DFT results

trigonal KAgPbF₆ (P312) was studied in PBEsol (remark: doubtful), where its mean electronic relative permittivity equals 2.432 and its long-wavelength refractive index (mean over directions) equals 1.559.

tetragonal ordered In₀.₄Ga₀.₂Al₀.₄As (I4̄m2) was studied in r2SCAN (remark: doubtful), where its mean electronic relative permittivity equals 10.36 and its long-wavelength refractive index (mean over directions) equals 3.218.

monoclinic ordered Sn₀.₂₅Ge₀.₇₅S₂ (C2) was studied in r2SCAN, where its mean electronic relative permittivity equals 5.254 and its long-wavelength refractive index (mean over directions) equals 2.292.

Within PBEsol, RbTaF6 (Fm-3m) (+3% uniaxial strain along [111]) is found to have a mean electronic relative permittivity of 1.707, a long-wavelength refractive index (mean over directions) of 1.306 and a birefringence (extraordinary less ordinary index) of 0.002.

Within PBEsol, tetragonal RbCdP (P4/nmm) (remark: doubtful) is found to have a mean electronic relative permittivity of 9.522, a mean lattice thermal conductivity at 300 K of 2.866 W/(m K), a lattice thermal conductivity across the c axis at 300 K of 3.573 W/(m K), a lattice thermal conductivity along the c axis at 300 K of 1.451 W/(m K), a mean lattice thermal conductivity at 300 K with a single isotope of each element of 2.920 W/(m K) and a long-wavelength refractive index (mean over directions) of 3.086.

monoclinic ordered BaCaSi₀.₅Ge₀.₅O₄ (Pm) was studied in PBEsol, where its mean electronic relative permittivity equals 3.361 and its long-wavelength refractive index (mean over directions) equals 1.833.

Within PBEsol, orthorhombic RbLi₅O₆ (Imm2) is found to have a mean electronic relative permittivity of 2.709 and a long-wavelength refractive index (mean over directions) of 1.646.

Within PBEsol, MgZn2In2O6 (R3m) (remark: doubtful) is found to have a mean electronic relative permittivity of 4.967 and a long-wavelength refractive index (mean over directions) of 2.229.

Al2CO (P-4m2) was studied in PBEsol (remark: doubtful), where its mean electronic relative permittivity equals 5.690 and its long-wavelength refractive index (mean over directions) equals 2.385. In experiments on Al2CO (hexagonal, P63mc), the refractive index is 2.16 (at 589 nm, along c).

Within PBEsol, orthorhombic ordered Mg₀.₂Cd₀.₈Se₀.₂Te₀.₈ (Imm2) (remark: doubtful) is found to have a mean electronic relative permittivity of 7.962, a mean lattice thermal conductivity at 300 K of 3.490 W/(m K), a mean lattice thermal conductivity at 300 K with a single isotope of each element of 3.534 W/(m K) and a long-wavelength refractive index (mean over directions) of 2.822.

Within r2SCAN+D3(BJ)-ATM, rhombohedral K₃Na₃Sb₂AsH₃ (R3) is found to have a mean electronic relative permittivity of 4.926 and a long-wavelength refractive index (mean over directions) of 2.220.

Mg2AsP3 (C2) was studied in PBEsol (remark: doubtful), where its mean electronic relative permittivity equals 9.867 and its long-wavelength refractive index (mean over directions) equals 3.141.

rhombohedral RbCa₂O₆I (R3̄) was studied in r2SCAN+D4, where its mean electronic relative permittivity equals 3.006, its long-wavelength refractive index (mean over directions) equals 1.734 and its birefringence (extraordinary less ordinary index) equals 0.039.

rhombohedral MgAl₂GeO₆ (R3) was studied in r2SCAN+D3(BJ)-ATM, where its mean electronic relative permittivity equals 3.277, its long-wavelength refractive index (mean over directions) equals 1.810 and its birefringence (extraordinary less ordinary index) equals -0.022.

Within r2SCAN+D3(BJ)-ATM, orthorhombic ordered Cs₀.₅Rb₁.₅Te₀.₅Se₀.₅ (I2₁2₁2₁) is found to have a mean electronic relative permittivity of 3.223 and a long-wavelength refractive index (mean over directions) of 1.795.

Within PBEsol, orthorhombic Al₂S₂Se (Imm2) (remark: doubtful) is found to have a mean electronic relative permittivity of 5.523 and a long-wavelength refractive index (mean over directions) of 2.350.